Simulation summary

a Ge_2Si≡Ge• centre near the interface of SiO2 on relaxed Si0.25Ge0.75(001) (0.5 Å into the Si0.25Ge0.75 from interface 2, total charge +1, reaction: Ge-H + H on an anion → bare Ge + H2) was studied in HISS + transition-state theory with a kT/h prefactor (remark: one path at one site in one model; the same calculation in HSE06 missed its lab check), where its log10 of the zero-point-corrected forward rate per second (at 125 °C) equals 4.9, its log10 of the zero-point-corrected forward rate per second (at 400 °C) equals 8.4, its log10 of the zero-point-corrected reverse rate per second (at 125 °C) equals 7.1 and its log10 of the zero-point-corrected reverse rate per second (at 400 °C) equals 9.7. The Ga–vacancy complex (Ga_Zn–V_Zn) in zincite (ZnO) (charge +1, spin 1, about Cs symmetry, nucleus: Ga with 4 O at 1.81 to 1.90 Å, part of the defect, 4.77 Å from the atom with the most spin) was studied in r²SCAN on HSE06 geometries (remark: the isotropic part lacks core polarization; in a test radical the isotropic part was over 25% off the all-electron value), where its isotropic ⁶⁹Ga hyperfine coupling a equals -2.92 MHz and its axial ⁶⁹Ga hyperfine coupling b (A∥ = a + 2b) equals 0.15 MHz. CH2NH* → CH2N* + H* on the Si-terminated CoSi2(111) surface was studied in rev-vdW-DF2, where its N-H distance in the transition state (breaking bond) equals 1.57 Å, its magnitude of the transition state's imaginary frequency (rigid slab) equals 1251 cm-1, its net Bader charge on the adsorbate in the transition state equals -1.22 e and its zero-point correction to the forward barrier equals -0.20 eV. Within ωB97M-V/SMD//B3LYP-D4, the Si-N cleavage reaction in silicon nitride wet etching by aqueous NH2O⁻ (model cluster Si(NH2)3-NH2) (1 M etchant, 3 more waters treated explicitly, associative channel) (remark: this method missed its lab check) is found to have a Gibbs energy of the reactant complex relative to the separated reactants (25 °C) of 22.0 kJ/mol, a Gibbs energy of the first transition state relative to the separated reactants (Si-O forms, 25 °C) of 51.8 kJ/mol, a Gibbs energy of the first intermediate relative to the separated reactants (adduct, 25 °C) of 39.4 kJ/mol, a Gibbs energy of the second transition state relative to the separated reactants (H transfer, 25 °C) of 39.5 kJ/mol, a Gibbs energy of the second intermediate relative to the separated reactants (adduct, 25 °C) of 17.4 kJ/mol and a Gibbs energy of the third transition state relative to the separated reactants (Si-N breaks, 25 °C) of 27.4 kJ/mol. Within RPBE//r²SCAN+rVV10, the reaction RuO4 → RuO3* + O* (dissociative adsorption) on bare TiN film surface, (100) orientation (periodic surface cell, 1.16 nm²) (remark: not checked against measurements) is found to have a reaction energy (from the separated reactants to the product, at the best site found) of -5.41 eV. An Au substitutional (Au_Si) in diamond cubic Si (charge 0, spin 1/2, about C1 symmetry, nucleus: Au with 4 Si at 2.38 to 2.44 Å, part of the defect, 2.44 Å from the atom with the most spin) was studied in PBEsol on HSE06 geometries (remark: transition-metal guests' couplings missed their lab check; not the lowest state that a search found; the ground state is unsure; the orbital term is left out, and may be large), where its isotropic ¹⁹⁷Au hyperfine coupling a equals -14.7 MHz and its axial ¹⁹⁷Au hyperfine coupling b (A∥ = a + 2b) equals -9.48 MHz. the reaction AlH3Cl* → AlH2Cl* + H* on Al/Sc-terminated Al3Sc(111) was studied in r²SCAN+rVV10//rev-vdW-DF2 (remark: this method puts whole depositions too far uphill), where its reaction energy (each species adsorbed separately) equals -0.58 eV. Within DFT-HSE06, η2-CuAl [C2/m] (remark: not checked against measurements) is found to have a Fermi surface area summed over both spins of 25.0 Å⁻², a mean Fermi velocity of 13.5 ×10⁵ m/s and a density of states at the Fermi level of 0.166 states/(eV atom). Within DFT-r2SCAN, Cu [Fm-3m, no. 225] (uniaxial deformation normal to the (100) planes, Poisson effect suppressed) is found to have a true tensile stress (at 1.2% tensile strain) of 2.34 GPa, a true tensile stress (at 3% tensile strain) of 5.59 GPa, a true tensile stress (at 6% tensile strain) of 10.4 GPa, a true tensile stress (at 9% tensile strain) of 14.4 GPa, a true tensile stress (at 12% tensile strain) of 17.7 GPa and a true tensile stress (at 15% tensile strain) of 20.4 GPa. Within ωB97M-V//ωB97X-D3(BJ), gaseous PtCl (name: platinum monochloride) is found to have a Pt 5d share of the extra electron's orbital in the relaxed anion of 53 %, a Pt 6s share of the extra electron's orbital in the relaxed anion of 43 % and a root-mean-square radius of the extra electron's orbital in the relaxed anion of 1.5 Å. Within PBE0-D3(BJ) on r²SCAN+rVV10 geometries, one H2 molecule in low-density a-SiO2 (bottleneck geometry for a single cell: centre to nearest atom of the empty glass 2.32 Å, ring composition 9 Si and 9 O, shortest guest–glass separation H···O 2.15 Å) (remark: not checked against measurements; the glass is a bond-switching model) is found to have a barrier to permeation (highest point of the easiest path through the glass, relative to the free gas) of 0.15 eV and a barrier to diffusion (highest point of the easiest path through the glass, relative to the lowest site) of 0.29 eV. Within B2GP-PLYP-D3(BJ)//ωB97X-D3(BJ), the gas-phase dissociative electron attachment e⁻ + SiH3Et → SiH2Et⁻ + H (remark: not checked against measurements) is found to have a thermochemical threshold energy at 0 K of 2.77 eV. Within r²SCAN+rVV10, Al-substituted polar orthorhombic Hf0.5Zr0.5O2 with Al on 6.25% of cation sites and 1.56% of the O sites vacant to compensate it (stress-free, one Hf15Zr15Al2O63 SQS, homogeneous ferroelectric reversal along the tetragonal-mediated path) (remark: the tetragonal structure is distorted) is found to have a volume per cation site (at the transition state) of 33.45 Å³ and a calculated band gap (at the transition state) of 4.05 eV. The initial uptake of Mo(C6H6)2 after the inhibitor (dimethylamino)trimethylsilane (100 Pa; a layer with a one-molecule gap in each cell wherever it stays) on pristine W(110) compared with an amorphous Si3N4 surface carrying 4.3 NH2 and 4.3 NH groups per nm² (precursor partial pressure 10 Pa) was studied in transition-state theory on optB88-vdW//r²SCAN+rVV10 (no better than guessing on published processes) (remark: r2SCAN+rVV10 missed its lab check on sticking probabilities; first steps on ideal surfaces, not a film's selectivity; one patch of a glass that a learned potential made; the limits are for a further step that takes 1 s or no time; the slab has a lower form; this approach missed its lab check on selectivity; uptake on Si3N4 may be too low; uptake on W(110) may be too high), where its lower limit of log10 of the uptake rate on W(110) over that on Si3N4 (150 °C) equals 15.0, its lower limit of log10 of the uptake rate on W(110) over that on Si3N4 (250 °C) equals 13.1, its lower limit of log10 of the uptake rate on W(110) over that on Si3N4 (350 °C) equals 11.8, its upper limit of log10 of the uptake rate on W(110) over that on Si3N4 (150 °C) equals 17.5, its upper limit of log10 of the uptake rate on W(110) over that on Si3N4 (250 °C) equals 15.0 and its upper limit of log10 of the uptake rate on W(110) over that on Si3N4 (350 °C) equals 13.3. A Si interstitial defect (Si_i) in orthorhombic GeSe was studied in DD-RSH-CAM (remark: this charge state isn't settled), where its distance from the Si atom to its nearest neighbour, Se (charge +4) equals 2.28 Å, its distance from the Si atom to its nearest neighbour, Se (charge +2) equals 2.28 Å and its distance from the Si atom to its nearest neighbour, Se (charge 0) equals 2.27 Å. the Hg + Bi system (two neutral atoms in free space) (ΔE = E_pair − ΣE_atom, lowest electronic state identified) was studied in scalar-relativistic PBE0 (remark: not checked against measurements), where its interaction energy (0.45 Å apart) equals 8515.9 eV, its interaction energy (0.5 Å apart) equals 5967.6 eV, its interaction energy (0.6 Å apart) equals 3194.1 eV, its interaction energy (0.7 Å apart) equals 1836.0 eV, its interaction energy (0.8 Å apart) equals 1096.3 eV and its interaction energy (0.9 Å apart) equals 676.5 eV. gaseous Mo(iPrCp)H (name: hydrido(isopropylcyclopentadienyl)molybdenum) was studied in ωB97M-V without VV10//ωB97X-D3(BJ) (remark: not checked against measurements; a ground state's spin is unsure), where its mean static electronic polarizability equals 19.8 Å³. Within ωB97M-V//ωB97X-D3(BJ), the reactant complex of the gas-phase oxidative addition Ir(hfac)(CO) + NH3 → IrH(hfac)(NH2)(CO) (singlet; hfac: hexafluoroacetylacetonate) (remark: not checked against measurements) is found to have an enthalpy at 298 K relative to the separated reactants of -215.6 kJ/mol. Within DD-PBE0 on r²SCAN+rVV10 geometries, perovskite SrSnO3 ((001) film at +1% biaxial strain, space group Pnma) (remark: not checked against measurements) is found to have a calculated band gap of 3.97 eV. A Ga atom (bonded to 4 O at 1.80 to 1.85 Å) (the higher in coupling of 2 such) in amorphous mixed oxide of indium, gallium and zinc in the atomic proportions 1:2:1 (melt-quench model no. 3, without defects) was studied in LAK on r²SCAN geometries (remark: such values missed their lab check; a learned potential made the glass), where its quadrupole coupling C_Q of ⁷¹Ga equals -10.0 MHz. O-deficient site (V_O) with 2 H added, close to the a-HfO2/a-In2O3 interface (depth in a-In2O3 = 0.6 Å, relative to interface 1) was studied in DFT-r2SCAN (remark: one site in one model; a lower structure may be missing; the passivant doesn't stay bonded at the defect; binding against interstitial H probably comes from the glass's unlike sites, not an attraction; includes a wider rearrangement of the stack; not checked against measurements), where its binding energy (positive if bound) relative to 2 separate atoms of interstitial H 4.9 Å into the amorphous In2O3 (Fermi level at mid-gap of amorphous In2O3) equals 0.34 eV. Within ωB97M-V//ωB97X-D3(BJ), the WH2F⁺ + F dissociation pathway of isolated WH2F2⁺ (remark: not checked against measurements) is found to have a dissociation energy at 0 K of 6.02 eV. Within RPBE on rescaled r²SCAN geometries, a neutral Ru vacancy (V_Ru) in AlRu [Pm-3m, no. 221] (Ru chemical potential set to that of the pure element) (remark: not checked against measurements) is found to have a formation energy of 1.62 eV. the elementary step TiCl2* + H* → TiCl* + HCl* on TiSi(210) with Si termination (b < c < a setting) was studied in harmonic transition-state theory on r²SCAN+rVV10//rev-vdW-DF2 (remark: the same calculation in rev-vdW-DF2 missed its lab check on barriers; a stray imaginary mode, so a lower structure may lie near; no saddle was found on the path), where its log10 of the forward rate constant in s⁻¹ (200 °C, per site at unit coverages) equals -11.4, its log10 of the forward rate constant in s⁻¹ (300 °C, per site at unit coverages) equals -6.5, its log10 of the forward rate constant in s⁻¹ (400 °C, per site at unit coverages) equals -3.1 and its log10 of the backward rate constant in s⁻¹ (300 °C, per site at unit coverages) equals 12.2. Within ωB97X-D3(BJ), the transition state of the gas-phase ligand exchange Pt(CH3)2(cod) + AlCl3 → Pt(CH3)(cod)Cl + Al(CH3)Cl2 (singlet path; cod: 1,5-cyclooctadiene) is found to have a Pt-C distance (breaking bond) of 2.80 Å, a Pt-C Mayer bond order (breaking bond) of 0.20, a Al-Cl distance (breaking bond) of 2.24 Å, a Al-Cl Mayer bond order (breaking bond) of 0.75, a Pt-Cl distance (forming bond) of 2.48 Å and a Pt-Cl Mayer bond order (forming bond) of 0.40. Within r²SCAN-D4//ωB97X-D3(BJ), the gas-phase dissociative ionization e⁻ + GeH2FCl → GeHFCl + H⁺ + 2 e⁻ (remark: not checked against measurements) is found to have a thermochemical threshold energy at 0 K of 16.93 eV. A S substitutional (S_C) in cubic diamond (C) (global-minimum configuration found for each charge state) was studied in DFT-HSE06, where its relaxation volume (charge 0) equals 8.2 Å³, its slope of the formation energy with tensile biaxial strain in the (001) plane (charge 0, minimum over orientations) equals -731 meV/%, its slope of the formation energy with tensile biaxial strain in the (001) plane (charge 0, maximum over orientations) equals -272 meV/%, its slope of the formation energy with tensile strain under uniaxial stress along [110] (charge 0, minimum over orientations) equals -594 meV/% and its slope of the formation energy with tensile strain under uniaxial stress along [110] (charge 0, maximum over orientations) equals -130 meV/%. A vacancy of O in HfZrO4 [Pc] (polar orthorhombic phase, Hf and Zr in alternate (001) planes, charge +1, spin 1/2, on the O site with 1 Hf and 2 Zr at a mean 2.11 Å, about C1 symmetry) was studied in DFT-HSE06, where its net spin on all the Hf atoms equals 0.20 electrons, its net spin on all the O atoms equals 0.36 electrons and its net spin on all the Zr atoms equals 0.44 electrons. Within HSE06 at r²SCAN's lattice, B on Si's site next to a vacancy of Si in zinc-blende SiGe [F-43m] (an ordered alloy, charge -1, Cs symmetry) (remark: another spin is lower in r2SCAN) is found to have a mean distance from B to 3 Ge neighbours (for the defect's B, 64-site cell, one k-point) of 2.127 Å. Migration of the O interstitial in IrSi [Pnma, no. 62] (fastest diffusion direction [010], 1 bar O2, dilute limit assumed, compound formation neglected) was studied in r²SCAN + harmonic transition-state theory (remark: not checked against measurements; one hop wasn't confirmed by a DFT saddle, so a barrier may be higher), where its log10 of the permeability in atoms/(m s) (100 °C) equals 11.3, its log10 of the permeability in atoms/(m s) (400 °C) equals 14.0 and its log10 of the permeability in atoms/(m s) (800 °C) equals 15.2. Within DFT-r2SCAN, the Σ25 (534)[11-2] symmetric tilt grain boundary in CsCl-type IrAl (remark: not checked against measurements) is found to have a work of separation of 3.43 J/m². CdTi2C [P6_3/mmc, no. 194] (geometry optimized at the r²SCAN level) was studied in r²SCAN + Boltzmann transport with a constant mean free path (remark: this method missed its lab check; so anisotropic that a polycrystal's value can lie far from the mean), where its apparent carrier density from the size of the mean Hall coefficient at 295 K equals 1.44 ×10²² cm⁻³ and its Hall mobility at 295 K per nm of mean free path equals 3.05 cm²/(V s).